First-principles data

At the HSE06+D3(BJ) level, substitutional Mo on the Al site near the interface of amorphous Al₂O₃ on monolayer MoS₂ (2.3 Å into the amorphous Al2O3 from interface 1, at a site bonded to 4 O) (remark: one site in one model; includes a wider rearrangement of the stack; not converged with the cell's size; this method missed its lab check; includes rebonding) shows a frozen-geometry +2 → +1 transition level above the valence-band top of monolayer MoS₂ of 2.34 eV, a Franck-Condon relaxation energy in charge state +1 after the vertical transition from +2 of 1.35 eV, a frozen-geometry +1 → +2 transition level above the valence-band top of monolayer MoS₂ of -0.11 eV, a Franck-Condon relaxation energy in charge state +2 after the vertical transition from +1 of 1.11 eV and a ΔQ (+2/+1) of 18.2 amu^½ Å.